At the GGA-PBEsol level, Ga_Au in Au12Ge (space group Im-3) (substituted fraction x = 1/24) (remark: doubtful) shows a substitution energy of -0.76 eV. At the r²SCAN level, a neutral Ga vacancy in Mg3Ni2Ga (space group Fd-3m) (24-atom cell, from the pure elements) shows a formation energy of 2.83 eV. According to rev-vdW-DF2, the (001) rock salt TaC surface (space group Fm-3m) (11.1 Å thick) has a density of states within about 0.2 eV of the Fermi level of 0.342 states/eV per atom. At the r²SCAN level, Cu5Rh4 (space group I4/mmm) shows a density of states within about 0.4 eV of the Fermi level of 1.053 states/eV per atom. At the MS1 level, the (10-10) InPd2Sr surface (space group P6_3/mmc) (11.9 Å thick) shows a density of states within about 0.2 eV of the Fermi level of 0.454 states/eV per atom. At the HSE level, a (001) film of Ta4Mo (about 8 Å thick ({100} on the underlying cubic axes), with Zr for the outermost Ta) shows a density of states within about 0.2 eV of the Fermi level of 0.775 states/eV per atom, a spin polarisation near the Fermi level of 17.02 % and a largest spin moment on one atom of 0.166 μB. According to HSE, the (11-20) surface of Zr6AlO (space group R-3) (12.5 Å film) has a density of states within about 0.2 eV of the Fermi level of 0.732 states/eV per atom. At the r²SCAN level, Ni_Cr in CrNb2Ta3C6 (space group P3m1) (substituted fraction x = 1/4) shows a lattice constant a of 3.151 Å, a lattice constant c of 15.15 Å, a mean distance from the doped site to its 6 nearest neighbours of 2.172 Å and a change in volume per atom of -0.026 %. At the GGA-PBEsol level, the (010) Ti2FeSi2 surface (space group C2/m) (3.7 Å thick) shows a calculated band gap of 0.00 eV. At the SCAN+rVV10 level, the (10-10) Al3CuCa2 surface (space group P6_3/mmc) (14.5 Å thick) (remark: doubtful: it includes the strain energy of another functional's geometry) shows a surface energy of 1.02 J/m2. At the r²SCAN level, a neutral La vacancy (site 3 of 4) in La10Sn4O3 (space group I4/mmm) (34-atom cell, from the pure elements) shows a formation energy of 2.50 eV. According to r²SCAN, Ta9VMo6 (space group P4mm) (middle pair) has a density of states within about 0.4 eV of the Fermi level of 0.881 states/eV per atom and an interaction energy of the pair (negative for attraction) of -0.028 eV. According to r²SCAN, Ag_Fe (site 2 of 4) in Fe13Ge3 (space group Pm-3m) (substituted fraction x = 1/26) has a substitution energy of 2.09 eV. At the r²SCAN level, a neutral Ti vacancy in Ti2NbAl9 (space group Immm) (36-atom cell) (remark: doubtful: the average over energy may be far from the value at the Fermi level itself, and can even change the other way) shows a density of states within about 0.4 eV of the Fermi level of 0.340 states/eV per atom. According to r²SCAN, InAl2GaCo3 (space group C2/m) has a formation energy of -0.18 eV/atom. According to r²SCAN, Au substituting for Ni (site 3 of 3) in PtNi3O6 (space group R3) (1 in 12) has a substitution energy of 3.92 eV.